The reaction Sc(TMEDA)* + 3 F* → Sc vacancy + ScF3(TMEDA)(g) (TMEDA = tetramethylethylenediamine) at a top Sc atom (originally bonded to 6 F) on ScF3(100) at its sixfold site (1.62 nm² cell) was studied in rev-vdW-DF2//r2SCAN+rVV10 (remark: not checked against measurements; includes a rearrangement of the surface; the vacancy's form may be peculiar to r2SCAN+rVV10), where its E_des of the etch product equals 4.40 eV. The reaction Zr(PMe3)2* + 4 F* → Zr vacancy + ZrF4(PMe3)2(g) at a top Zr atom (originally bonded to 6 F) on ZrF4 in the amorphous phase (1.39 nm² cell) was studied in r2SCAN+rVV10 (remark: not checked against measurements; a state may be metastable; one site of one small amorphous model), where its E_des of the etch product equals 3.79 eV. The reaction La(en)* + 3 Cl* → La vacancy + LaCl3(en)(g) (en = ethylenediamine) at a top La atom (originally bonded to 8 Cl) on (10-10) LaCl3 surface (1.96 nm² cell) was studied in rev-vdW-DF2//r2SCAN+rVV10 (remark: not checked against measurements), where its E_des of the etch product equals 4.32 eV. The reaction Hf(C2H5)4* → Hf vacancy + Hf(C2H5)4(g) at a top Hf atom (originally bonded to 6 F) on amorphous HfOF2 (1.39 nm² cell) was studied in HSE06-D3(BJ)//r2SCAN+rVV10 (remark: not checked against measurements; one site of one small amorphous model), where its E_des of the etch product equals 2.21 eV. Within HSE06-D3(BJ)//r2SCAN+rVV10, the reaction Al(DME)* + 3 F* → Al vacancy + AlF3(DME)(g) (DME = 1,2-dimethoxyethane) at a top Al atom (originally bonded to 6 F) on α-AlF3(01-12) at its sixfold site (1.92 nm² cell) (remark: not checked against measurements) is found to have an E_des of the etch product of 6.12 eV. The reaction Cu(py)2* + Cl* → Cu vacancy + CuCl(py)2(g) (py = pyridine) at a top Cu atom (originally bonded to 3 Cl) on (110) CuCl surface (1.60 nm² cell) was studied in r2SCAN+rVV10 (remark: not checked against measurements; the whole slab distorted, so it may not be the real surface), where its E_des of the etch product equals 2.48 eV. Within HSE06-D3(BJ)//r2SCAN+rVV10, the reaction Sn(py)* + 4 F* → Sn vacancy + SnF4(py)(g) (py = pyridine) at a top Sn atom (originally bonded to 5 O and 1 F) on fluorinated (110) surface of rutile SnO2 bearing 9.3 F atoms per nm² (1.29 nm² cell) (remark: not checked against measurements; a state may be metastable; sensitive to the slab's thickness) is found to have an E_des of the etch product of 3.81 eV. The reaction La(CH3COO)3* + 3 H* (on O) → La vacancy holding 3 H + La(CH3COO)3(g) at a top La atom (originally bonded to 6 O) on La2O3(0001) (hexagonal, bare surface) (1.20 nm² cell) was studied in RPBE//r2SCAN+rVV10 (remark: not checked against measurements; a state may be metastable), where its E_des of the etch product equals 1.13 eV.